DFT results

Crystal & Theory & Remark & log₁₀(doping limit/cm⁻³) \\
\hline
BP, doped with 10^18.45 cm⁻³ Be, grown at 1100 °C with anion share 1 & r2SCAN & in holes, at the solubility limit & 18.01 \\
BAs grown in a hydrogen ambient (10^0 bar, 900 °C, anion share 1) with Be at a doping level of 10^18.75 cm⁻³ & r2SCAN & in holes, at the solubility limit & 19.52 \\
GaAs, doped with 10^16.4 cm⁻³ Be, grown at 750 °C with anion share 0.5 and 10^−1 bar of hydrogen, annealed at 400 °C & r2SCAN & in holes, at the solubility limit & 20.54 \\
4H polytype of SiC containing 10^20.25 Al dopant atoms/cm³ after 2200 °C growth in a 10^−3 bar hydrogen ambient with anion share 1 followed by annealing at 1250 °C & HSE06 defect energies in mass action & hydrogen from H2 or its compound with the anion, whichever gives it the lower chemical potential; in holes, at the solubility limit & 19.38 \\